detailed balance with unit sticking on rev-vdW-DF2 predicts that Hhfac adsorbed on Al-terminated θ-CuAl2(001) (Hhfac: hexafluoroacetylacetone (enol)) (remark: this method missed its lab check on binding energies) has a log10(k<sub>des</sub>/s⁻¹) at 200 °C of -12.4, a log10(k<sub>des</sub>/s⁻¹) at 300 °C of -6.8 and a log10(k<sub>des</sub>/s⁻¹) at 400 °C of -3.0.